Computed values

LAK on r2SCAN geometries gives Cd-doped InSb (F-43m, 9.0×10²⁰ cm⁻³, 6.25% of In sites substituted) (periodic array of neutral dopants, at the undoped r2SCAN+rVV10 lattice, no spin-orbit coupling) (remark: not checked against measurements) a free-hole-to-acceptor ratio p/N_A of 1.